formula, symmetry, system, theory, remark, result
auricupride (AuCu3), -, [001]–[110] shear strain: +1.2%, MACE-MPA-0 (machine-learned potential), -, strain-induced change in total energy 0.417 meV per atom; shear component of the stress tensor 0.818 GPa
Te2PtS6, C2/m, "+1.5% [010] uniaxial strain, lateral dimensions fixed", r2SCAN+D3(BJ), -, strain-induced change in total energy 2.011 meV per atom; stress along the uniaxial loading direction (positive for tension) 1.879 GPa
Ga4Al2PSb5, P3m1, "ε_[1-100] = +0.75%, uniaxial", SevenNet-0 (machine-learned potential), -, strain-induced change in total energy 0.252 meV per atom; stress along the uniaxial loading direction (positive for tension) 0.378 GPa
GdPd2Si2, I4/mmm, "-4.5% uniaxial strain along [001], other dimensions held", CHGNet 0.3.0 (machine-learned potential), -, strain-induced change in total energy 18.75 meV per atom; stress along the uniaxial loading direction (positive for tension) -8.658 GPa
wurtzite InAs, -, biaxially strained by -0.8% in the (10-10) plane, r2SCAN, -, strain-induced change in total energy 1.290 meV per atom; mean in-plane stress σ_∥ (positive = tensile) -0.898 GPa
LiCd2InSe4, I-42m, biaxially strained by -1.5% in the (001) plane, PET-OMat-S (machine-learned potential), -, strain-induced change in total energy 1.609 meV per atom; mean in-plane stress σ_∥ (positive = tensile) -0.613 GPa
NbCo4Al3, I4/mmm, +1% biaxial strain in the (001) plane, MACE-MPA-0 (machine-learned potential), -, strain-induced change in total energy 1.260 meV per atom; mean in-plane stress σ_∥ (positive = tensile) 1.701 GPa
In5GaN2As4, Cm, biaxially strained by -3% in the (010) plane, r2SCAN, -, strain-induced change in total energy 15.94 meV per atom; mean in-plane stress σ_∥ (positive = tensile) -3.756 GPa
Mo2GaC MAX phase, P63/mmc, +4.5% shear strain between [1-100] and [11-20], PET-OMAD-S (machine-learned potential), -, strain-induced change in total energy 5.877 meV per atom; shear component of the stress tensor 3.322 GPa
Nb4Ir4Ga2BiSb, I-4, +4.5% shear strain between [110] and [001], CHGNet 0.3.0 (machine-learned potential), -, strain-induced change in total energy 2.059 meV per atom; shear component of the stress tensor 0.702 GPa
GaAlPSb, P3m1, [0001]–[11-20] shear strain: +1.12%, r2SCAN, -, strain-induced change in total energy 0.301 meV per atom; shear component of the stress tensor 0.350 GPa
TiNiCu4Al2, Pmmm, +2% biaxial strain in the (010) plane, SevenNet-0 (machine-learned potential), doubtful: it relaxed to a cell whose proportions differ from the given one's by over 8%, strain-induced change in total energy 5.285 meV per atom; mean in-plane stress σ_∥ (positive = tensile) 3.380 GPa
Co3PdNi4, C2/m, biaxially strained by +2% in the (100) plane, SevenNet-0 (machine-learned potential), -, strain-induced change in total energy 4.497 meV per atom; mean in-plane stress σ_∥ (positive = tensile) 2.926 GPa
Ti2Te3, R-3, biaxially strained by -3% in the (10-10) plane, PET-OMat-S (machine-learned potential), -, strain-induced change in total energy 14.00 meV per atom; mean in-plane stress σ_∥ (positive = tensile) -3.070 GPa
CdSiN2, I-42d, "+2.4% (001) biaxial strain, out-of-plane dimension fixed", r2SCAN, -, strain-induced change in total energy 16.98 meV per atom; mean in-plane stress σ_∥ (positive = tensile) 9.381 GPa
Si3GeSn2, P3m1, "-3% (0001) biaxial strain, out-of-plane dimension fixed", PET-OMat-S (machine-learned potential), -, strain-induced change in total energy 19.83 meV per atom; mean in-plane stress σ_∥ (positive = tensile) -4.349 GPa
Pb5SnSe6, P-3m1, "+3% [0001] uniaxial strain, lateral dimensions fixed", PBEsol, -, strain-induced change in total energy 5.635 meV per atom; stress along the uniaxial loading direction (positive for tension) 2.229 GPa
MoAu5, P-62m, biaxially strained by +1% in the (0001) plane, EAM (force field), -, strain-induced change in total energy 2.152 meV per atom; mean in-plane stress σ_∥ (positive = tensile) 1.957 GPa
Zr5TaGe4, P4/m, biaxially strained by -1% in the (001) plane, PET-OMAD-S (machine-learned potential), -, strain-induced change in total energy 2.641 meV per atom; mean in-plane stress σ_∥ (positive = tensile) -2.353 GPa
Ti3Cu2In3, P-62m, biaxially strained by +1.6% in the (0001) plane, SevenNet-l3i5 (machine-learned potential), -, strain-induced change in total energy 3.138 meV per atom; mean in-plane stress σ_∥ (positive = tensile) 1.741 GPa
Ni3Pt4Cu, P4/mmm, +2% uniaxial strain along [001], PET-OMat-S (machine-learned potential), -, strain-induced change in total energy 2.215 meV per atom; stress along the uniaxial loading direction (positive for tension) 2.644 GPa
InScZnO4, R3m, +1% biaxial strain in the (0001) plane, PET-OMAD-S (machine-learned potential), -, strain-induced change in total energy 2.362 meV per atom; mean in-plane stress σ_∥ (positive = tensile) 2.963 GPa
IrCo4Ni2, R3m, "-3% (0001) biaxial strain, out-of-plane dimension fixed", PET-OMat-S (machine-learned potential), -, strain-induced change in total energy 35.76 meV per atom; mean in-plane stress σ_∥ (positive = tensile) -17.70 GPa
Pd7In, I4/mmm, -1.5% uniaxial strain along [001], r2SCAN, doubtful, strain-induced change in total energy 0.820 meV per atom